DFT results

Formula & Space group & Case & Theory & Remark & Log10 of the vacancies per host atom needed to trap half of the I (100 °C) & Log10 of the vacancies per host atom needed to trap half of the I (400 °C) & Log10 of the vacancies per host atom needed to trap half of the I (800 °C) \\
\hline
IrAl & Pm-3m & I trapped at a vacancy of Ir & r2SCAN+rVV10 on rescaled r2SCAN geometries & not checked against measurements; the real crystal is probably full of vacancies, unlike this ideal one; the small cell strains the interstitial, raising its energy & -88.0 & -48.7 & -30.5 \\